ReCoP (space group Pnma, no. 62) by r2SCAN meta-GGA → density 13.04 g/cm³, energy above competing phases 82 meV/atom, cohesive energy 5.52 eV/atom, states at Fermi level 0.35 per eV per atom
Ba3ScTe2S3 (space group P63/mcm, no. 193) by r2SCAN+rVV10 → formation energy -2.14 eV per atom
titanium(IV) oxide(B) (space group C2/m, no. 12) by HSE06 hybrid DFT → calculated band gap 4.40 eV; vs observed: band gap = 3.0 eV (TiO2 (B), n-type)
CrAsP (space group C2/m, no. 12) by r2SCAN meta-GGA → formation energy -0.20 eV per atom
TlInF6 (space group R-3), (0001) surface by band alignment in G0W0 (on r2SCAN's bands) → ionisation energy by G0W0 11.88 eV, electron affinity by G0W0 at the most stable face 5.92 eV
sodium monoxide (space group Fm-3m, no. 225), ion: Na, by: vacancy, directions: 3 by r2SCAN (on a learned potential's structures, which DFT didn't relax again where its forces were small, with any size correction from that potential's own relaxations) → migration barrier for Na by vacancies in all three directions 0.24 eV
Co2Ni3Al4 (space group I4/mmm, no. 139) by r2SCAN meta-GGA (remark: the magnetic order is undecided) → magnetic moment 0.35 μB per atom
InF3 (space group R-3c) by r2SCAN+rVV10 → density-of-states mass of the electrons 0.49 mₑ, electron mass in the lightest direction 0.46 mₑ, electron mass in the heaviest direction 0.52 mₑ, density-of-states mass of the holes 23.30 mₑ, hole mass in the lightest direction 6.10 mₑ, hole mass in the heaviest direction 7.84 mₑ
zinc aluminum telluride (space group Pc, no. 7) by r2SCAN meta-GGA → formation energy -0.57 eV per atom
RbAs4O6I (space group P6/mmm, no. 191), (0001) face by r2SCAN+rVV10 → semilocal ionisation energy 6.24 eV, semilocal electron affinity 3.24 eV
Y3O4I (space group Cmcm, no. 63) by r2SCAN meta-GGA → electronic permittivity by r2SCAN 4.16
Mg2Cd2Se3Te on −0.6%-strained In2PAs (cation first, with P–Zn pairs) by DFT (PBEsol) → size of the barrier's strain 2.88 %